First-principles data

Task: estimate the HSE06 result for SnBr₂ (space group Pnma, no. 62) (remark: doubtful: it includes the strain energy of another functional's geometry).
Answer: formation energy -0.84 eV/atom
Measurements on SnBr2 (Pnma) find a formation enthalpy of -260.2 kJ/mol (298 K).